First-principles data

At the r2SCAN level, YRhSn [No. 62] shows a volume of 21.2 Å³ per atom.

At the r2SCAN level, Hf<sub>4</sub>Fe<sub>3</sub>Al<sub>16</sub> [No. 123] shows an average Bader charge of Hf of 1.08 e, an average Bader charge of Fe of -3.95 e and an average Bader charge of Al of 0.47 e.

At the HSE06 level, La<sub>2</sub>SiBr<sub>2</sub> [No. 164] shows a theoretical E<sub>gap</sub> of 0.60 eV.

At the r2SCAN level, Sc<sub>4</sub>Ni<sub>2</sub>InSi<sub>4</sub> [No. 12] (remark: metallic, and in good metals electrons carry most of the heat) shows a bulk modulus divided by modulus of rigidity of 1.54, a longitudinal speed of sound of 6.74 km/s, a transverse wave speed c<sub>T</sub> of 3.98 km/s, an average sound velocity of 4.41 km/s, a Debye characteristic temperature of 516 K and a κ<sub>min</sub> of 1.3 W/(m·K).

At the r2SCAN level, Sr2AgAu6Zn [C2/m] shows a principal EFG component V<sub>zz</sub> at the Sr site of 0.76 ×10²¹ V/m², a η<sub>Q</sub>(Sr) of 0.15, a Sr quadrupolar coupling magnitude of 5.61 MHz, a position of the highest-frequency peak in the strontium NQR spectrum of 0.933 MHz, a principal EFG component V<sub>zz</sub> at the Ag site of -12.7 ×10²¹ V/m² and a η<sub>Q</sub>(Ag) of 0.46.

At the r2SCAN level, ScRhPtAu [No. 47] shows a stiffness matrix element C<sub>11</sub> of 275 GPa, a stiffness matrix element C<sub>12</sub> of 148 GPa, a stiffness matrix element C<sub>13</sub> of 149 GPa, a stiffness matrix element C<sub>22</sub> of 265 GPa, a stiffness matrix element C<sub>23</sub> of 145 GPa and a stiffness matrix element C<sub>33</sub> of 269 GPa.

At the r2SCAN level, NiIrPt<sub>2</sub> [No. 160] shows a slope of ln(magnetic moment) vs. ln(volume) of 3.01 and a bulk modulus of 262 GPa.

At the r2SCAN level, TlAlW<sub>2</sub>O<sub>8</sub> [No. 164] shows a volume of 16.6 Å³ per atom.

At the r2SCAN level, Ni<sub>3</sub>RhS<sub>6</sub> [No. 146] shows an average atomic basin volume of nickel from Bader analysis of 9.7 Å^3, an average atomic basin volume of rhodium from Bader analysis of 13.8 Å^3 and an average atomic basin volume of sulfur from Bader analysis of 18.5 Å^3.

At the r2SCAN level, Ba<sub>5</sub>Si<sub>2</sub>Sb [No. 140] shows a slope of ln(magnetic moment) vs. ln(volume) of -0.11 and a bulk modulus of 27.9 GPa.

According to HSE06, AgGe2AsS6 [C2/c] has a theoretical smallest direct gap of 2.21 eV and a theoretical band-gap energy (incl. SOC) of 1.97 eV.

According to r2SCAN, Sc<sub>3</sub>Sn [No. 139] has a 400–700 nm absorption cross section per volume of a sphere in water in the small-particle limit of 19 μm²/μm³ and a 700–1350 nm absorption cross section per volume of a sphere in water in the small-particle limit of 6.1 μm²/μm³.

At the r2SCAN level, InCr<sub>2</sub>S<sub>4</sub> [No. 227] shows a ħω_p of 2.26 eV, a r.m.s. Fermi speed of 3.62 ×10⁵ m/s, a λ × ρ<sub>0</sub> of 36.8 ×10⁻¹⁶ Ω m² and a transport spin polarization of 37 %.

According to HSE06, schneiderhöhnite (Fe<sub>4</sub>As<sub>5</sub>O<sub>13</sub>) has a theoretical E<sub>gap</sub> of 1.62 eV.

According to r2SCAN, La2TiRh4Ge3 [P-4m2] has a La-5d N(E<sub>F</sub>) per eV per La atom of 0.60, a La-4f N(E<sub>F</sub>) per eV per La atom of 0.082, a Ti-3d N(E<sub>F</sub>) per eV per Ti atom of 1.16, a Rh-4d N(E<sub>F</sub>) per eV per Rh atom of 0.31, a Ge-4s N(E<sub>F</sub>) per eV per Ge atom of 0.029 and a Ge-4p N(E<sub>F</sub>) per eV per Ge atom of 0.33.

According to r2SCAN, YSc2Mg [P4mm] has an ε<sub>1</sub> at 633 nm of -0.28 and an absorptive part ε<sub>2</sub> of the complex permittivity for 633 nm light of 17.